Simulation summary

Within rev-vdW-DF2, the reaction CH2CCH* + O* → CHCCH* + OH* on Rh(100) (remark: not checked against measurements) is found to have a reaction energy with each species adsorbed separately of 0.18 eV.